crystal & space group & system & functional & result \\
\hline
(100) CaCu$_2$O$_4$ surface & Pbcm, orthorhombic & slab: large & the study of adsorption in HSE06+D4 (starting from r2SCAN's structures) & E$_{ads}$ of OH (HSE06+D4) 2.03 eV \\
(110) aluminum antimonate surface & I4$_1$md, tetragonal & slab: large & the study of adsorption in HSE06+D4 (starting from r2SCAN's structures) & E$_{ads}$ of OH (HSE06+D4) 1.37 eV \\
(100) β-ferric molybdate surface & - & slab: large & the study of adsorption in HSE06+D4 (starting from r2SCAN's structures) & E$_{ads}$ of OH (HSE06+D4) 2.72 eV \\
(010) zinc molybdate surface & P2/c, monoclinic & slab: large & the study of adsorption in HSE06+D4 (starting from r2SCAN's structures) & E$_{ads}$ of OH (HSE06+D4) 2.39 eV \\
(100) columbite-type zinc metavanadate surface & - & slab: large & the study of adsorption in HSE06+D4 (starting from r2SCAN's structures) & E$_{ads}$ of OH (HSE06+D4) 1.45 eV \\
pyrophanite (MnTiO3) & R-3 & (0001) surface, slab: large & the study of adsorption in HSE06+D4 (starting from r2SCAN's structures) & E$_{ads}$ of OH (HSE06+D4) 0.61 eV \\
(111) B-niobium pentoxide surface & C2/c, monoclinic & - & the study of adsorption in HSE06+D4 (starting from r2SCAN's structures) & E$_{ads}$ of OH (HSE06+D4) 1.81 eV \\
(100) FeGa$_3$O$_6$ surface & P$\bar{1}$, triclinic & slab: large & the study of adsorption in HSE06+D4 (starting from r2SCAN's structures) & E$_{ads}$ of OH (HSE06+D4) 2.25 eV \\
(010) YBiTeO$_6$ surface & P2$_1$2$_1$2$_1$, orthorhombic & slab: large & the study of adsorption in HSE06+D4 (starting from r2SCAN's structures) & E$_{ads}$ of OH (HSE06+D4) 2.06 eV \\
(001) CsNb$_3$O$_8$ surface & P2$_1$/m, monoclinic & slab: large & the study of adsorption in HSE06+D4 (starting from r2SCAN's structures) & E$_{ads}$ of OH (HSE06+D4) 2.41 eV \\
(10$\bar{1}$0) wadeite-type K$_2$HfSi$_3$O$_9$ surface & - & slab: large & the study of adsorption in HSE06+D4 (starting from r2SCAN's structures) & E$_{ads}$ of OH (HSE06+D4) 1.16 eV \\
Y2WO6 & P212121 & (120) surface & the study of adsorption in HSE06+D4 (starting from r2SCAN's structures) & E$_{ads}$ of OH (HSE06+D4) 0.75 eV \\
(010) manganese tungstate surface & P2/c, monoclinic & slab: large & the study of adsorption in HSE06+D4 (starting from r2SCAN's structures) & E$_{ads}$ of OH (HSE06+D4) 0.94 eV \\
Mg5Nb4O15 & P-3 & (0001) surface, slab: large & the study of adsorption in HSE06+D4 (starting from r2SCAN's structures) & E$_{ads}$ of OH (HSE06+D4) 2.11 eV \\
(100) Mg$_2$PtTi$_2$O$_8$ surface & C2/m, monoclinic & slab: large & the study of adsorption in HSE06+D4 (starting from r2SCAN's structures) & E$_{ads}$ of OH (HSE06+D4) 1.86 eV \\
(010) potassium triniobate surface & Cmcm, orthorhombic & slab: large & the study of adsorption in HSE06+D4 (starting from r2SCAN's structures) & E$_{ads}$ of OH (HSE06+D4) 2.49 eV \\
(001) mullite-type Bi$_2$Al$_4$O$_9$ surface & - & slab: large & the study of adsorption in HSE06+D4 (starting from r2SCAN's structures) & E$_{ads}$ of OH (HSE06+D4) 1.94 eV \\
(111) cubic scandium oxide surface & - & slab: large & the study of adsorption in HSE06+D4 (starting from r2SCAN's structures) & E$_{ads}$ of OH (HSE06+D4) 1.17 eV \\
orthorhombic CaHfO3 & Pnma & (001) surface, slab: large & the study of adsorption in HSE06+D4 (starting from r2SCAN's structures) & E$_{ads}$ of OH (HSE06+D4) 1.00 eV \\
Fe2W3O12 & R-3 & (01-12) surface, slab: large & the study of adsorption in HSE06+D4 (starting from r2SCAN's structures) & E$_{ads}$ of OH (HSE06+D4) 2.21 eV \\
(100) rutile germanium dioxide surface & P4$_2$/mnm, tetragonal & slab: large & the study of adsorption in HSE06+D4 (starting from r2SCAN's structures) & E$_{ads}$ of OH (HSE06+D4) 1.92 eV \\
(110) MgNi$_5$P$_2$ surface & Immm, orthorhombic & - & the study of adsorption in HSE06+D4 (starting from r2SCAN's structures) & E$_{ads}$ of OH (HSE06+D4) -1.20 eV; ΔE$_{ads}$ of Cl (HSE06-D4) -2.04 eV; chlorine adsorption energy minus OH adsorption energy from HSE06 with the D4 dispersion correction -0.84 eV \\
(011) SrCu$_2$O$_4$ surface & Fmmm, orthorhombic & - & the study of adsorption in HSE06+D4 (starting from r2SCAN's structures) & E$_{ads}$ of OH (HSE06+D4) 2.04 eV \\
Bi3Al5O12 & Ia-3d & (110) surface & the study of adsorption in HSE06+D4 (starting from r2SCAN's structures) & E$_{ads}$ of OH (HSE06+D4) 1.00 eV \\